DFT results

Q: What does r2SCAN give for the P-decorated Σ9 (221)[1-10] symmetric tilt grain boundary in fcc Rh (1.15 solutes per nm² of boundary) (remark: this method missed its lab check)?
A: The E_seg at the most stable site (reference: most stable site in bulk Rh, negative = bound) is -1.75 eV.